DFT results

| Compound | System | Theory | Remark | Solute segregation energy from its most stable site in bulk Cu to the most favourable segregation site (negative for exothermic segregation) [eV] |
|---|---|---|---|---|
| N at the Σ9 (111)/(-1-15)[1-10] asymmetric tilt grain boundary in fcc Cu | 1.0 solute atoms/nm² | DFT-PBEsol | the same calculation in r2SCAN missed its lab check; a lower structure may exist | -0.50 |